Simulation summary

Formula; System; Functional; Remark; E(0/-1) − EV, with EV of amorphous Si3N4 [eV]
substitutional Ga on the Si site near the Si3N4 surface covered with SiO2; 1.1 Å into the amorphous SiO2 from interface 2, at a site bonded to 1 N + 3 O; TASK; "one site in one model; one charge is only metastable; the same calculation in HSE06 missed its lab check"; -0.41